Simulation summary

- CuNiYMg (F-43m): HISS+SOC electronic density of states near the Fermi level (within about 0.2 eV) 0.552 states/eV per atom, average Fermi velocity 6.633 10⁵ m/s
- FeBaSi3(100) slab (I4mm), 12.7 Å film: HSE06 hybrid DFT electronic density of states near the Fermi level (within about 0.2 eV) 0.198 states/eV per atom, spin polarization near the Fermi level -11.89 %, largest local magnetic moment (spin contribution) 2.804 μB